Calculations on Y3RhAl3Sn2 in P-62m, hexagonal with PBEsol yield a single-crystal elastic constant C33 of 168.8 GPa, a single-crystal elastic constant C44 of 84.62 GPa, a Poisson's ratio νH in the Hill approximation of 0.223, a longitudinal sound speed in the polycrystalline material of 5.303 km/s, a vt (polycrystal) of 3.165 km/s and a θD from elastic constants of 376.7 K.

With PBEsol, we obtain for MgAl2Se4 in I-42m, tetragonal a single-crystal elastic constant C33 of 48.16 GPa, a single-crystal elastic constant C44 of 20.11 GPa and a Poisson's ratio νH in the Hill approximation of 0.299.

With PBEsol, we obtain for NbSi3C4 in P3m1, trigonal a single-crystal elastic constant C33 of 484.6 GPa, a single-crystal elastic constant C44 of 49.38 GPa, a Poisson's ratio νH in the Hill approximation of 0.291, a longitudinal sound speed in the polycrystalline material of 9.149 km/s, a vt (polycrystal) of 4.968 km/s and a θD from elastic constants of 737.0 K.

Calculations on V4ZnSnC2 in P-6m2, hexagonal with PBEsol yield a single-crystal elastic constant C33 of 282.3 GPa, a single-crystal elastic constant C44 of 105.9 GPa, a Poisson's ratio νH in the Hill approximation of 0.242, a longitudinal sound speed in the polycrystalline material of 6.706 km/s, a vt (polycrystal) of 3.910 km/s and a θD from elastic constants of 558.4 K.

Calculations on ordered PtSe0.75S1.25 in P3m1, trigonal with rVV10 yield a single-crystal elastic constant C33 of 35.93 GPa, a single-crystal elastic constant C44 of 28.12 GPa and a Poisson's ratio νH in the Hill approximation of 0.236.

With HSE06, we obtain for FrScSe2 in P6_3/mmc, hexagonal a single-crystal elastic constant C33 of 87.77 GPa, a single-crystal elastic constant C44 of 23.05 GPa, a Poisson's ratio νH in the Hill approximation of 0.249, a longitudinal sound speed in the polycrystalline material of 3.536 km/s, a vt (polycrystal) of 2.043 km/s and a θD from elastic constants of 217.5 K.

With r2SCAN, we obtain for HfGeO4 in I41/amd a single-crystal elastic constant C33 of 470.7 GPa, a single-crystal elastic constant C44 of 98.78 GPa, a Poisson's ratio νH in the Hill approximation of 0.310, a longitudinal sound speed in the polycrystalline material of 6.869 km/s, a vt (polycrystal) of 3.602 km/s and a θD from elastic constants of 531.0 K.

With LDA, we obtain for MgY2Te4 in R-3m, rhombohedral a single-crystal elastic constant C33 of 59.40 GPa, a single-crystal elastic constant C44 of 17.23 GPa and a Poisson's ratio νH in the Hill approximation of 0.253.

Calculations on Ta4WTi in P4/mmm with PBEsol yield a single-crystal elastic constant C33 of 259.6 GPa, a single-crystal elastic constant C44 of 60.49 GPa, a Drude ħω_p (rms average over x, y and z) of 6.941 eV, an intraband plasma energy for polarisation parallel to the basal plane of 7.313 eV, an unscreened plasma frequency along c of 6.132 eV and a direction-averaged resistivity scaling figure of merit (ρ0λ) of 5.255 10⁻¹⁶ Ω m².

With PBEsol, we obtain for PdNi2Ge4 in R-3m, rhombohedral a single-crystal elastic constant C33 of 263.8 GPa, a single-crystal elastic constant C44 of 63.60 GPa, a Poisson's ratio νH in the Hill approximation of 0.331, a longitudinal sound speed in the polycrystalline material of 5.069 km/s, a vt (polycrystal) of 2.550 km/s and a θD from elastic constants of 344.9 K.

With PBEsol, we obtain for HfW2C3 in P-3m1 a single-crystal elastic constant C33 of 534.1 GPa, a single-crystal elastic constant C44 of 235.0 GPa, a Drude ħω_p (rms average over x, y and z) of 5.747 eV, an intraband plasma energy for polarisation parallel to the basal plane of 5.795 eV, an unscreened plasma frequency along c of 5.649 eV and a direction-averaged resistivity scaling figure of merit (ρ0λ) of 8.812 10⁻¹⁶ Ω m².

With PBEsol, we obtain for AgGaGeO4 in I-4, tetragonal a single-crystal elastic constant C33 of 80.23 GPa, a single-crystal elastic constant C44 of 25.94 GPa, a Poisson's ratio νH in the Hill approximation of 0.369, a longitudinal sound speed in the polycrystalline material of 4.458 km/s, a vt (polycrystal) of 2.034 km/s and a θD from elastic constants of 279.1 K.

Calculations on Sc3GaN in P6_3/mmc, hexagonal with PBEsol yield a single-crystal elastic constant C33 of 201.6 GPa, a single-crystal elastic constant C44 of 32.29 GPa, a Poisson's ratio νH in the Hill approximation of 0.242, a longitudinal sound speed in the polycrystalline material of 6.155 km/s, a vt (polycrystal) of 3.590 km/s and a θD from elastic constants of 463.5 K.

With PBEsol, we obtain for Hf3MoN4 in I4/mmm, tetragonal a single-crystal elastic constant C33 of 685.9 GPa, a single-crystal elastic constant C44 of 84.88 GPa, a Poisson's ratio νH in the Hill approximation of 0.300, a longitudinal sound speed in the polycrystalline material of 6.082 km/s, a vt (polycrystal) of 3.249 km/s and a θD from elastic constants of 485.1 K.

Calculations on CaMgPtGe2 in I-4m2, tetragonal with HSE06 yield a single-crystal elastic constant C33 of 179.4 GPa, a single-crystal elastic constant C44 of 54.27 GPa, a Poisson's ratio νH in the Hill approximation of 0.263, a longitudinal sound speed in the polycrystalline material of 4.626 km/s, a vt (polycrystal) of 2.623 km/s and a θD from elastic constants of 323.6 K.

With PBEsol, we obtain for ZrSiC2 in P3m1 a single-crystal elastic constant C33 of 226.0 GPa, a single-crystal elastic constant C44 of 32.50 GPa, a Poisson's ratio νH in the Hill approximation of 0.357, a longitudinal sound speed in the polycrystalline material of 7.200 km/s, a vt (polycrystal) of 3.396 km/s and a θD from elastic constants of 481.7 K.

Calculations on SrAlB2O6 in R-3, rhombohedral with PBEsol yield a single-crystal elastic constant C33 of 97.56 GPa, a single-crystal elastic constant C44 of 25.03 GPa, a Poisson's ratio νH in the Hill approximation of 0.335, a longitudinal sound speed in the polycrystalline material of 6.629 km/s, a vt (polycrystal) of 3.302 km/s and a θD from elastic constants of 499.3 K.

With CAM-B3LYP+SOC, we obtain for HfThF8 in I-4m2, tetragonal a single-crystal elastic constant C33 of 43.18 GPa, a single-crystal elastic constant C44 of 16.66 GPa, a Poisson's ratio νH in the Hill approximation of 0.326, a longitudinal sound speed in the polycrystalline material of 3.816 km/s, a vt (polycrystal) of 1.941 km/s and a θD from elastic constants of 267.5 K.

Calculations on Mg2Zn4SeS4Te in P3, trigonal with HSE06 yield a single-crystal elastic constant C33 of 102.6 GPa, a single-crystal elastic constant C44 of 22.01 GPa, a highest Γ-point phonon frequency of the simulation cell of 338.6 cm^-1, an excess enthalpy over a mechanical mixture of P3 Mg2Zn4S5Te and P3 Mg2Zn4Se5Te of 0.223 meV/atom, a Poisson's ratio νH in the Hill approximation of 0.318 and a longitudinal sound speed in the polycrystalline material of 4.933 km/s.

Calculations on Zr5Ru3 in P4/mmm, tetragonal with PBEsol yield a single-crystal elastic constant C33 of 236.7 GPa, a single-crystal elastic constant C44 of 67.97 GPa, a Poisson's ratio νH in the Hill approximation of 0.308, a longitudinal sound speed in the polycrystalline material of 5.409 km/s, a vt (polycrystal) of 2.851 km/s and a θD from elastic constants of 361.8 K.

With PBEsol+D3, we obtain for NaGeAs in P3m1, trigonal a single-crystal elastic constant C33 of 52.33 GPa, a single-crystal elastic constant C44 of 16.97 GPa, a Poisson's ratio νH in the Hill approximation of 0.240, a longitudinal sound speed in the polycrystalline material of 4.137 km/s, a vt (polycrystal) of 2.419 km/s and a θD from elastic constants of 281.8 K.

Calculations on ordered Rb2S0.5Se0.5 in P4/mmm, tetragonal with PBEsol yield a single-crystal elastic constant C33 of 29.38 GPa, a single-crystal elastic constant C44 of 6.47 GPa, a Poisson's ratio νH in the Hill approximation of 0.303, a longitudinal sound speed in the polycrystalline material of 2.906 km/s, a vt (polycrystal) of 1.546 km/s and a θD from elastic constants of 150.7 K.

With PBEsol, we obtain for W2Si3C5 in R3m, rhombohedral a single-crystal elastic constant C33 of 509.6 GPa, a single-crystal elastic constant C44 of 63.01 GPa, a Poisson's ratio νH in the Hill approximation of 0.306, a longitudinal sound speed in the polycrystalline material of 7.078 km/s, a vt (polycrystal) of 3.740 km/s and a θD from elastic constants of 556.0 K.

Calculations on La2Rh2AlSi in P4mm, tetragonal with HISS yield a single-crystal elastic constant C33 of 63.53 GPa, a single-crystal elastic constant C44 of 33.44 GPa, a Poisson's ratio νH in the Hill approximation of 0.221, a longitudinal sound speed in the polycrystalline material of 4.359 km/s, a vt (polycrystal) of 2.607 km/s and a θD from elastic constants of 306.3 K.